{"formula": "(001) cesium tribromide surface", "sg": "Pnma", "case": "14.3 Å slab", "xc": "PET-OMat-S+D3(BJ) (machine-learned potential)", "surface energy γ [J/m2]": 0.16}
{"formula": "InAl3N4", "sg": "Pm", "xc": "HSE06@PBE", "calculated maximum bandgap in the neighbourhood of the Fermi energy [eV]": 3.341, "calculated occupied-unoccupied gap [eV]": 3.341}